YNiGe2 (space group Cmcm, no. 63) / DFT (r2SCAN) / highest mode slope: 5.0 cm-1/GPa / highest mode Gruneisen parameter: 1.89 / least Gruneisen parameter of modes from 50 cm-1: 0.8 / bulk modulus: 108 GPa
MgCd3O4 (space group Cmmm, no. 65) / r2SCAN with spin–orbit coupling (remark: The undoped crystal's own electrons and holes change the coefficient by 10 μV/K or more up to 10¹⁸ per cm³ at 600 K and up to 10¹⁹ at 900 K, and the second set's often at heavier doping and lower temperature too. Those values, of which some even have their sign reversed, hang on the gap, and on giving electrons and holes the same relaxation time. r2SCAN usually makes a gap too narrow. HSE06 gives these bands a gap of 1.33 eV) / undoped conductivity over relaxation time (300 K): 0.00014 ×10¹⁸ per Ω m s / undoped conductivity over relaxation time (600 K): 0.065 ×10¹⁸ per Ω m s / undoped conductivity over relaxation time (900 K): 0.61 ×10¹⁸ per Ω m s
LiBeBO3 (space group P-1, no. 2) / DFT (r2SCAN) / energy above hull: 10 meV/atom / cohesive energy: 6.04 eV/atom / density: 2.46 g/cm³
CuNbO3 (space group P21/c), holes / r2SCAN with spin–orbit coupling (remark: The undoped crystal's own electrons and holes change the coefficient by 10 μV/K or more up to 10¹⁸ per cm³ at 600 K and up to 10²⁰ at 900 K, and the second set's often at heavier doping and lower temperature too. Those values, of which some even have their sign reversed, hang on the gap, and on giving electrons and holes the same relaxation time. r2SCAN usually makes a gap too narrow. HSE06 gives these bands a gap of 1.80 eV) / Seebeck coefficient at 600 K (doping 1e+18 per cm³): 542 μV/K / Seebeck coefficient at 600 K (doping 1e+19 per cm³): 597 μV/K / Seebeck coefficient at 600 K (doping 1e+20 per cm³): 402 μV/K / Seebeck coefficient at 600 K (doping 1e+21 per cm³): 205 μV/K
VWMo2 (space group Fm-3m, no. 225) / PBEsol with spin–orbit coupling / resistivity rise at 300 K: 0.39 % per K / resistivity at 77 K: 0.44 μΩ cm / resistivity of 8nm wire along best of three axes at 300 K: 15 μΩ cm / current weighted mean free path at 300 K: 18 nm / Drude lifetime at 300 K: 20 fs / electronic thermal conductivity by Wiedemann Franz at 300 K: 160 W/(m K)
struvite-type KMgAsO4·6H2O, holes in the valence band / HSE06 with spin–orbit coupling (remark: The holes are so heavy that they may hop rather than move in bands, which the calculation assumes) / Seebeck coefficient at 900 K (doping 1e+18 per cm³): 888 μV/K / Seebeck coefficient at 900 K (doping 1e+19 per cm³): 689 μV/K / Seebeck coefficient at 900 K (doping 1e+20 per cm³): 491 μV/K / Seebeck coefficient at 900 K (doping 1e+21 per cm³): 291 μV/K
PbZrO3 (space group R-3c, no. 167) / DFT (r2SCAN) (remark: has imaginary modes; without LO-TO splitting) / highest zone-center phonon: 781 cm⁻¹
Ca3Lu4O9 (space group R3, no. 146), conduction-band electrons / HSE06 with spin–orbit coupling / Seebeck coefficient at 600 K (doping 1e+18 per cm³): -472 μV/K / Seebeck coefficient at 600 K (doping 1e+19 per cm³): -278 μV/K / Seebeck coefficient at 600 K (doping 1e+20 per cm³): -110 μV/K
EuSnTeO6 (space group P312, no. 149) / DFT (r2SCAN) / mean phonon frequency (Eu): 98 cm-1 / mean phonon frequency (Sn): 205 cm-1 / mean phonon frequency (Te): 243 cm-1 / mean phonon frequency (O): 420 cm-1
SrTm2O4 (space group Pnma, no. 62) / hybrid DFT (HSE06) / electronic permittivity: 3.65 / refractive index: 1.91 / birefringence: 0.042 / reflectance below the gap: 0.098 / electronic polarisability: 11.0 Å³ per formula unit
Ba2Bi2O2S3 (space group C2/m), at 300 K / r2SCAN+rVV10 / lattice thermal conductivity (a): 1.4 W/(m K) / lattice thermal conductivity (b): 2.9 W/(m K) / lattice thermal conductivity (c): 1.2 W/(m K)
Cu2B2SeS3 (space group C2) / DFT (r2SCAN) (remark: signs depend on the cell's orientation) / Pockels coefficient (r41): 0.26 pm/V / Pockels coefficient (r22): 0.08 pm/V
CdZnSe2 (space group Cm, no. 8), holes in the valence band / r2SCAN with spin–orbit coupling / highest power factor over relaxation time (with a coefficient of at least 100 microvolt per K, 600 K): 23 ×10¹⁰ W/(m K² s)
defect chalcopyrite ZnGa2Te4 (space group I-4, no. 82) / r2SCAN and r2SCAN+rVV10 / electronic permittivity: 9.07 / ionic permittivity: 2.55 / refractive index: 3.01 / birefringence: 0.024 / reflectance below the gap: 0.251 / electronic polarisability: 36.6 Å³ per formula unit
Na2Al(OH)4Cl (space group P4/nmm, no. 129), conduction-band electrons / r2SCAN with spin–orbit coupling / Seebeck coefficient at 600 K (doping 1e+18 per cm³): -485 μV/K / Seebeck coefficient at 600 K (doping 1e+19 per cm³): -289 μV/K / Seebeck coefficient at 600 K (doping 1e+20 per cm³): -117 μV/K
PtGaTaO6 (space group P42nm) / DFT (r2SCAN) / refractive indices for light polarised (across c): 2.399 / refractive indices for light polarised (along c): 2.581